{"formula": "La12In3Al", "sg": "P4/mmm", "case": "neutral vacant In site (site 2 of 2), supercell size: 32 atoms, reference: pure elements", "xc": "GGA-PBEsol", "formation energy E_f [eV]": 3.07}
{"formula": "Sc3GeS2", "sg": "P-3m1", "case": "Ta substituting for Sc (next to 6 S), 3.7% Ta substitution", "xc": "r2SCAN meta-GGA", "a [angstrom]": 3.745, "cell parameter along the c axis [angstrom]": 9.277, "average of the 6 shortest interatomic distances from the doping site [angstrom]": 2.601, "ΔV/V (per-atom volumes) [%]": -0.671}